1. α-cristobalite SiO2(101) with 4.9 single silanols per nm², band of the torsion of OH bonded to Si (one mode per cell) at the reacting site before the step O-HfCl3* + MeNH2 → O-HfCl2(NHMe)* + HCl (earlier: HfCl4 binds at O-H and loses Cl as HCl), 1.6 nm² cell: GGA-PBEsol (remark: not checked against measurements; rough, from few k-points) infrared intensity (per cell, summed over both in-plane directions) 120 km/mol